Q: What does PBEsol give for Pb incorporated on the Sn sublattice in C15b MgCu4Sn (1 in every 4 substituted)?
A: The average DOS within approximately ±0.4 eV of the Fermi level is 0.208 states/eV per atom.